DFT results

We ran r2SCAN+U on LiTiP2O7 in P21 and found that its net spin moment is 0.09 μB/atom.
When TlInNpCl₆ in P4₂nm is calculated with r2SCAN+rVV10, the net spin moment is 0.00 μB/atom.
We ran DFT (r2SCAN) on Gd₂Co₂Al in Immm and found that its net spin moment is 2.60 μB/atom.
We ran r2SCAN+rVV10 on KMnZrSe₃ in Cmcm and found that its net spin moment is 0.67 μB/atom.
When Bi₂₅O₃₈ in P1 is calculated with DFT (r2SCAN), the net spin moment is 0.02 μB/atom.
When TlPuF₄ in P4/mmm is calculated with r2SCAN+U, the net spin moment is 0.00 μB/atom.
We ran r2SCAN+U on BaUMoO₆ in C2/c and found that its net spin moment is 0.00 μB/atom.
We ran DFT (r2SCAN) on VFeNiGa in I4̄m2 and found that its net spin moment is 0.00 μB/atom.